Calculated properties

compound	symmetry	functional	enthalpy of formation [eV atom⁻¹]	experiment
ScHfSi2	Amm2, No. 38	r2SCAN	-0.85	-
KAs2	C2/m, No. 12	r2SCAN	-0.46	KAs2 (phase not stated): formation enthalpy = -127.2 kJ/mol (298 K)
Al2VO5	C2/c, No. 15	r2SCAN+U	-2.73	-
NbNi	Cmcm, No. 63	r2SCAN	-0.12	NbNi (phase not stated): formation enthalpy = -45.2 kJ/mol
CaMnSb2	P4/nmm, No. 129	r2SCAN	-0.69	-
Si2Te	Cmcm, No. 63	r2SCAN+rVV10	0.00	-
ZnFe(CO3)2	R-3, No. 148	r2SCAN+U	-1.64	-
rock salt GdAs	-	r2SCAN	-1.75	formation enthalpy = -74.4 kcal/mol, or -1.61 eV/atom (NaCl structure)
CaRh3Ga2	P6/mmm, No. 191	r2SCAN	-0.70	-
Ba4OF6	P42/nmc	r2SCAN	-3.90	-
RbNaS	P4/nmm, No. 129	r2SCAN	-1.28	-
Ca3Al2P4	C2/c, No. 15	r2SCAN	-1.19	-
Sb3Se4	C2/m, No. 12	vdW-DF-cx	-0.18	-
AlSiSe3	P-31m, No. 162	r2SCAN+rVV10	-0.72	-
YVFe11	Imm2, No. 44	r2SCAN	-0.03	-
cubic Na3PSe4	I-43m, No. 217	r2SCAN+rVV10	-0.90	-
Ruddlesden-Popper Sr2ZrO4	I4/mmm, No. 139	r2SCAN+rVV10	-3.44	-
Ba2TiOF6	Cc, No. 9	r2SCAN	-3.94	-
ZnMoN2	P6_3mc, No. 186	r2SCAN	-0.43	-
ScAsO3	R3m	HSE06	-2.44	-
zinc-blende CuCl	F-43m	r2SCAN	-0.55	formation enthalpy = -134.7 kJ/mol, or -0.698 eV/atom (zincblende, 298 K)
Zn4TeSe3	R3m, No. 160	r2SCAN	-0.76	-
YMn2Si2	I4/mmm	r2SCAN	-0.63	-
rock-salt BaO	Fm-3m	r2SCANh	-2.76	formation enthalpy = -553.5 kJ/mol (NaCl type, 298 K)